1. glassy GeTeSeS (atomic ratio Ge:Te:Se:S = 19:12:47:22): r2SCAN with HSE06's shift (remark: a learned potential made the glass; this method failed a lab check: Tauc gap, between like materials) calculated Tauc gap 1.547 eV
2. glassy Zr24Hf5.3Si4O66.7: r2SCAN with HSE06's shift (remark: a learned potential made the glass) calculated Tauc gap 5.172 eV, refractive index at 633 nm 2.109